{"formula": "Ni3Se4O10Cl2", "sg": "C2/m", "xc": "r2SCAN+U", "magnetic Curie temperature [K]": 10, "mean-field critical temperature [K]": 17, "asymptotic Curie temperature [K]": -1.9, "magnon bandwidth W [meV]": 7.9, "spin stiffness D [meV Å²]": 29, "exchange stiffness constant [pJ/m]": 0.08}
{"formula": "Ta6MnAl", "sg": "Pm-3", "xc": "r2SCAN", "magnetic Curie temperature [K]": 740, "mean-field critical temperature [K]": 887, "asymptotic Curie temperature [K]": 887, "magnon bandwidth W [meV]": 199}